Calculated properties

When hexagonal CaPd2Sn (#194) is calculated with DFT (PBEsol), the average volume per atom is 20 Å3/atom.
We ran r2SCAN+D3(BJ)-ATM on the (110) surface of KAt (Fm-3m) (12.7 Å film) and found that its ionization potential (IP) is 5.3 eV.
We ran r2SCAN-L on triclinic Sn2HgBi2 (#2) and found that its mean density of states in a window of roughly ±0.2 eV centred on EF is 0.472 states/eV per atom.
When the (100) facet of monoclinic Pd8Cu2In (#12) (19.8 Å thick layer) is calculated with DFT (PBEsol), the γ_surf is 1.9 J/m2.
When a neutral vacancy on the Al sublattice in orthorhombic AlSi2O6 (#21) (vs. pure elements, 36 atoms/cell) is calculated with r2SCAN meta-GGA, the E_f is 16.2 eV.
We ran DFT (PBEsol) on the (110) facet of cubic SrCaSi (#216) (10.4 Å thick layer) and found that its ionization potential (IP) is 3.1 eV.
We ran r2SCAN meta-GGA on C replacing N (6-fold site) in trigonal ZnHfN2 (#156) (on 1 of 18 sublattice sites) and found that its substitution energy E_sub is 3.2 eV.
We ran HSE06 hybrid DFT on the (010) surface of PtPdTeSe3 (Pc) (18.0 Å film) and found that its work function Φ is 4.8 eV.